Calculations on RuNiAl2 [P4/mmm] (+1.6% biaxial strain in the (001) plane) with DFT-PBE (remark: without LO-TO splitting) yield a highest-frequency Γ mode without LO–TO splitting of 381 cm⁻¹.
Calculations on MnCuP [#189] with MACE-MPA-0 (machine-learned potential) (remark: without LO-TO splitting) yield a highest-frequency Γ mode without LO–TO splitting of 321 cm⁻¹.
Calculations on ScAlN₂ [#166] with DFT (LDA) (remark: without LO-TO splitting) yield a highest-frequency Γ mode without LO–TO splitting of 698 cm⁻¹.
With DFT-PBEsol, we obtain for YCu2GaO4 [P-3m1] (on the lattice of ScCu2GaO4) (remark: without LO-TO splitting) a highest-frequency Γ mode without LO–TO splitting of 810 cm⁻¹.